When YPdGe2 in R-3m is calculated with DFT (r2SCAN), the L* is 75, the color coordinate a* is 1, the CIELAB b* is 1 and the C*ab is 2. When Ga2MnNb3C2 in P3m1, #156 is calculated with DFT (r2SCAN), the L* is 76, the color coordinate a* is 1, the CIELAB b* is 0.00 and the C*ab is 1. We ran r2SCAN+rVV10 on Pt3Y8AsTe4 in R-3m, #166 and found that its L* is 61, its color coordinate a* is -6, its CIELAB b* is -10 and its C*ab is 12. We ran DFT (r2SCAN) on ScRuPdAl in P4mm and found that its L* is 75, its color coordinate a* is 5, its CIELAB b* is 8 and its C*ab is 10. When Zn5Ag5Y2 in Pmmm, #47 is calculated with DFT (r2SCAN), the L* is 82, the color coordinate a* is 1, the CIELAB b* is 20 and the C*ab is 20. We ran DFT (r2SCAN) on AgPtZr in I4mm, #107 and found that its L* is 74, its color coordinate a* is -2, its CIELAB b* is 11 and its C*ab is 11. We ran DFT (r2SCAN) on PdAu2O4 in P4/ncc and found that its L* is 63, its color coordinate a* is 1, its CIELAB b* is -3 and its C*ab is 4. When Mn2PaSi2C in P4/mmm, #123 is calculated with DFT (r2SCAN), the L* is 73, the color coordinate a* is 3, the CIELAB b* is 2 and the C*ab is 3. When Al2Fe9Ta in P4/mmm, #123 is calculated with DFT (r2SCAN), the L* is 82, the color coordinate a* is 0.00, the CIELAB b* is 4 and the C*ab is 4. We ran DFT (r2SCAN) on ZrPd5Al4 in P4/mmm and found that its L* is 80, its color coordinate a* is 1, its CIELAB b* is 30 and its C*ab is 30. We ran DFT (r2SCAN) on Al3V4 in I4/mmm, #139 and found that its L* is 76, its color coordinate a* is 2, its CIELAB b* is -2 and its C*ab is 3. We ran DFT (r2SCAN) on ZnCuTi2 in Fm-3m, #225 and found that its L* is 77, its color coordinate a* is -4, its CIELAB b* is 3 and its C*ab is 5.